Y4MgAu5 (P4/mmm) was studied in r2SCAN meta-GGA, where its L* equals 78, its CIELAB a* (+ red, − green) equals 5, its CIE b* equals 18 and its CIELAB chroma C* equals 19.

Mn4AuGaN2 (P-6m2) was studied in r2SCAN meta-GGA, where its Mn–N nearest-neighbor distance equals 2.06 Å, its Mn–Ga nearest-neighbor distance equals 2.72 Å and its Mn–Au nearest-neighbor distance equals 2.80 Å.

Within r2SCAN meta-GGA, Hf3Re2Tl (P4/mmm) is found to have a volume of 19 Å³/atom.

Within r2SCAN meta-GGA, CsPoF6 (R-3m) is found to have a mean atoms-in-molecules (AIM) charge on Cs of 0.96 e, a mean atoms-in-molecules (AIM) charge on Po of 3.05 e and a mean atoms-in-molecules (AIM) charge on F of -0.67 e.

V5W3O20 (P-1) was studied in r2SCAN+U, where its shear modulus equals 51.5 GPa, its Young's modulus E equals 135 GPa, its negative ratio of transverse to axial strain equals 0.31, its ρ equals 5.27 g cm⁻³, its bulk modulus equals 109 GPa and its universal anisotropy index A^U equals 0.84. In the lab, V5W3O20 (monoclinic, R-Nb2O5 type, C2/m) shows a density of 5.21 g/cm³ (X-ray density).

Tm2HgSe4 (Fd-3m) was studied in HSE06 hybrid DFT (remark: 4f levels left out), where its calculated lowest direct bandgap equals 0.61 eV.

GdAu3Al7 (R-3c) was studied in r2SCAN meta-GGA, where its Au–Al nearest-neighbor distance equals 2.58 Å and its Gd–Au nearest-neighbor distance equals 3.24 Å.

Within r2SCAN meta-GGA, Hf3CoNi2Al3 (P-62m) is found to have an imaginary part of the dielectric constant due to interband transitions at 3 eV of 18 and an imaginary part of the dielectric constant due to interband transitions at 5 eV of 7.6.

Within r2SCAN meta-GGA, Sc5MgAu4 (P4/mmm) is found to have a L* of 71, a CIELAB a* (+ red, − green) of 5, a CIE b* of 11 and a CIELAB chroma C* of 12.

Within r2SCAN meta-GGA, InNbO4 (C2/m) is found to have a hole mass along the b-axis of 1.4 mₑ, a hole effective mass at 26° from the c axis of 5.7 mₑ and a m* of holes at 26° from the normal to (100) of 11 mₑ.

CaLaCuSeS2 (Cmcm) was studied in r2SCAN meta-GGA, where its principal component of the electric field gradient at the selenium site equals -9.39 ×10²¹ V/m², its ηQ(Se) equals 0.81, its principal component of the electric field gradient at the sulfur site equals 4.64 ×10²¹ V/m², its ηQ(S) equals 0.02, its magnitude of the S quadrupole coupling constant equals 7.78 MHz and its max. NQR freq. (S) equals 3.89 MHz.

Within r2SCAN+U, BiCrUO6 (P-31c) is found to have a conduction-band density-of-states effective mass of 17 mₑ, an effective density of states at the conduction band edge at 300 K of 1.8e+21 per cm³, an energy offset of the next same-spin conduction band of 0.03 eV, a hole mass of 15 mₑ, a density-of-states mass md* for holes of 22 mₑ and a Nv at 300 K of 2.5e+21 per cm³.